{"compound": "O3-NaScO2", "space_group": "R-3m", "method": "GGA-PBEsol", "bulk modulus [GPa]": 112}
{"compound": "Nb2Mo3", "space_group": "R-3m, #166", "method": "r²SCAN", "bulk modulus [GPa]": 232}
{"compound": "ZrNbN", "space_group": "P3m1", "method": "GGA-PBEsol", "bulk modulus [GPa]": 212}
{"compound": "rock-salt LiBr", "space_group": "Fm-3m", "method": "GGA-PBE", "bulk modulus [GPa]": 26, "experimental value": "bulk modulus = 23.8 GPa (NaCl structure, 298 K, adiabatic)"}
{"compound": "InTe", "space_group": "Fm-3m, #225", "method": "GGA-PBEsol", "bulk modulus [GPa]": 49, "experimental value": "bulk modulus = 69.7 GPa (6-coordinate)"}
{"compound": "La3ScN", "space_group": "Pm-3m, #221", "method": "PET-MAD-S 1.6 (machine-learned potential)", "bulk modulus [GPa]": 48}
{"compound": "Sc2AlN3", "space_group": "P3m1, #156", "method": "GGA-PBEsol", "bulk modulus [GPa]": 159}
{"compound": "WIrGe2", "space_group": "Fm-3m, #225", "method": "r²SCAN", "bulk modulus [GPa]": 229}